reaction CH3OH* → CH3* + OH* on Ru(0001) precovered with 1.3 hfac per nm², 1.59 nm² cell, hfac: hexafluoroacetylacetonate by harmonic transition-state theory on r²SCAN+rVV10//rev-vdW-DF2 (remark: the same calculation in rev-vdW-DF2 missed its lab check on clean surfaces' barriers; the barrier may be too high, as the path starts above the reactants' lowest state) => log10 of the forward rate constant in s⁻¹ (200 °C) -8.4, log10 of the forward rate constant in s⁻¹ (300 °C) -4.5, log10 of the forward rate constant in s⁻¹ (400 °C) -1.7, log10 of the backward rate constant in s⁻¹ (300 °C, per site at unit coverages) -13.2, log10 of the reaction probability per collision from the gas (300 °C, if the layer doesn't block it) -10.1